revTPSS run on cubic MgBeHg6S8 (space group #216) (remark: doubtful: it includes the strain energy of another functional's geometry) finished: mixing enthalpy with respect to P-43m BeHg3S4 and P-43m MgHg3S4 = 15.82 meV atom⁻¹